DFT results

AgW4 (space group I4/m, no. 87), Au_Ag, substitution level 1/5; rMS-RPBEl; density of states within about 0.4 eV of the Fermi energy: 0.758 states/eV per atom
Sr5Au2Ga (space group Fmmm), Hg substituting for Ga, 1 in 4; r2SCAN+SOC; density of states within about 0.4 eV of the Fermi energy: 0.731 states/eV per atom
PdNi2Al3 (space group P4/mmm), (101) surface, 11.1 Å film; DFT-r2SCAN; electron work function: 4.44 eV
U2SbAsSe2 (space group P21/m), (010) surface, 8.0 Å film; DFT (LDA); density of states within about 0.2 eV of the Fermi energy: 2.768 states/eV per atom; near-EF spin polarization: 82.45 %; largest on-site spin moment: 2.038 Bohr magnetons
hcp Ni (space group P63/mmc), (10-11) surface, 7.5 Å film; PBEsol+DMFT; calculated VBM–CBM gap: 0.00 eV [observed: bulk Ni (phase not stated): band gap 0 eV (a metal, no gap)]
Ag2BaIn2Mg (space group C2/m, no. 12), Rb_Ba, substitution level 1/4; DFT-r2SCAN; density of states within about 0.4 eV of the Fermi energy: 0.432 states/eV per atom
Li8SnGeO8 (space group Amm2); DFT-PBEsol; ΔHf: -1.99 eV atom⁻¹
NbRu2Ta2W (space group Cmmm, no. 65); DFT-r2SCAN; ΔHf: -0.31 eV atom⁻¹
Ba2Mg4SbSn3 (space group P-4m2, no. 115), Si_Sb, substitution level 1/4; rev-vdW-DF2 (remark: doubtful: it includes the strain energy of another functional's geometry); energy of substitution: 0.99 eV
Al2IrRu3Ta2 (space group P4mm, no. 99), (110) face, d_slab = 4.3 Å; HISS; density of states within about 0.2 eV of the Fermi energy: 0.467 states/eV per atom
MgZr2N (space group R3m), (11-20) surface, 4.9 Å film; DFT-HSE06; density of states within about 0.2 eV of the Fermi energy: 0.760 states/eV per atom
SnGe5C2 (space group Cm), Si substituting for C (next to 2 Ge and 2 Sn), 1 in 8; DFT-HSE06 (remark: doubtful: it includes the strain energy of another functional's geometry); energy of substitution: -0.74 eV
NbS (space group P3m1, no. 156), Sc_Nb, substitution level 1/18; DFT-PBEsol; energy of substitution: -1.87 eV
In2O7V2 (space group C2/m, no. 12), Pb_In, 25% Pb doping; DFT-HSE06; calculated highest occupied to lowest unoccupied eigenvalue gap: 1.887 eV; total magnetic moment per cell: 3 Bohr magnetons; largest on-site spin moment: 0.816 Bohr magnetons
Ge2Sc2Se5 (space group Cm, no. 8), (010) face, d_slab = 8.2 Å; r2SCAN+SOC (remark: doubtful: it includes the strain energy of another functional's geometry); γ_surf: 0.31 J m⁻²
IrPt2Sn4 (space group R-3m); DFT-PBEsol; frequency of the lowest Γ-point optical mode (negative values denote imaginary frequencies): 51.65 cm-1